Simulation summary

monoclinic HfO2 (P21/c), Mn on Hf's site, charge -1, spin 2, about C1 symmetry by DD-PBE0 on HSE06 geometries → net spin on all the Hf atoms 0.03 electrons, net spin on all the Mn atoms 3.83 electrons, net spin on all the O atoms 0.13 electrons